Simulation summary

Compound; Space group; System; Method; Result; measured
DyThNi₄; No. 47; -; DFT-r2SCAN; "density 9.97 g/cm³; energy above competing phases 49 meV/atom; states at Fermi level 0.87 per eV per atom"; -
LaNiGe₃; No. 65; -; DFT-r2SCAN; "density 7.12 g/cm³; energy above competing phases 19 meV/atom; cohesive energy 4.67 eV/atom; states at Fermi level 0.29 per eV per atom"; -
Ba₂VO₄; No. 14; -; DFT-r2SCAN; "density 5.35 g/cm³; energy above competing phases -7 meV/atom; cohesive energy 5.86 eV/atom"; -
2H β-copper(I) thiocyanate; -; -; DFT-r2SCAN; "density 2.98 g/cm³; energy above competing phases 286 meV/atom; cohesive energy 4.68 eV/atom"; CuSCN (phase not stated): density = 2843 kg/m³, or 2.843 g/cm³ (298 K)
wolframite-type MgWO4; P2/c; -; DFT-r2SCAN; "density 6.89 g/cm³; energy above competing phases -99 meV/atom; cohesive energy 6.16 eV/atom"; density = 6.8 g/cm³ (monoclinic)
CsCl-type TiZn; -; -; DFT-r2SCAN; "density 6.18 g/cm³; energy above competing phases 33 meV/atom; cohesive energy 3.31 eV/atom; states at Fermi level 0.23 per eV per atom"; -
Al₂SiTe; No. 12; without spin polarization; DFT-r2SCAN; "density 3.28 g/cm³; cohesive energy 3.73 eV/atom"; -
BaLaMgRuO6; I-4; -; DFT-r2SCAN; "density 6.53 g/cm³; energy above competing phases 14 meV/atom; cohesive energy 5.76 eV/atom"; -
TiV₃O₉; No. 9; -; r2SCAN+U; "density 2.85 g/cm³; energy above competing phases 46 meV/atom"; -
Gd₃GaO₆; No. 36; -; DFT-r2SCAN; "density 7.64 g/cm³; energy above competing phases -8 meV/atom; cohesive energy 6.53 eV/atom"; -
Sc₃Ni₃Al; No. 63; -; DFT-r2SCAN; "density 4.96 g/cm³; energy above competing phases 29 meV/atom; cohesive energy 4.76 eV/atom; states at Fermi level 0.57 per eV per atom"; -
strontium zirconate; No. 62; -; DFT-r2SCAN; "density 5.42 g/cm³; energy above competing phases -38 meV/atom; cohesive energy 6.78 eV/atom"; density = 5.45 g/cm³
La4In; I4/m; -; DFT-r2SCAN; "density 6.69 g/cm³; energy above competing phases 25 meV/atom; cohesive energy 3.91 eV/atom; states at Fermi level 1.14 per eV per atom"; -
NaC₆H₃O₄N₂·2H₂O; No. 2; -; DFT-r2SCAN; "density 1.69 g/cm³; energy above competing phases 164 meV/atom; cohesive energy 4.80 eV/atom"; -
Sr₂In₇; No. 164; -; DFT-r2SCAN; "density 6.37 g/cm³; energy above competing phases 17 meV/atom; cohesive energy 2.69 eV/atom; states at Fermi level 0.43 per eV per atom"; -
Cs₂TeSe₄; No. 12; -; r2SCAN+rVV10; "density 4.79 g/cm³; energy above competing phases -15 meV/atom; cohesive energy 2.90 eV/atom"; -